First-principles data

[r2SCAN+U] monoclinic CaVSi2O6 (C2/c): E_f = -3.1 eV per atom
[r²SCAN] orthorhombic AlGe (Cmcm): E_f = 0.0 eV per atom
[r²SCAN] tetragonal CrV2O7 (I-4m2): E_f = -2.2 eV per atom
[r²SCAN] tetragonal MgAl3GeN5 (P-42_1m): E_f = -1.2 eV per atom
[r²SCAN] orthorhombic CsFeSe2 (Immm): E_f = -1.0 eV per atom
[r2SCAN+rVV10] monoclinic AuTaWTe5 (C2/m): E_f = -0.2 eV per atom
[HSE06] monoclinic Ra4BaThNb2O12 (C2/m), spin-restricted: E_f = -3.0 eV per atom
[r²SCAN] triclinic Co2Hf2NbN5 (P1): E_f = -1.1 eV per atom
[r²SCAN] hexagonal MnFe5 (P6_3mc): E_f = 0.2 eV per atom
[r²SCAN] tetragonal Zr3Ta14Mn13 (P4/mmm): E_f = -0.1 eV per atom
[r2SCAN+rVV10] Y2Sc2ZrP3 (P212121): E_f = -1.3 eV per atom
[r2SCAN+rVV10] ZrMnP2S (P21/m): E_f = -0.9 eV per atom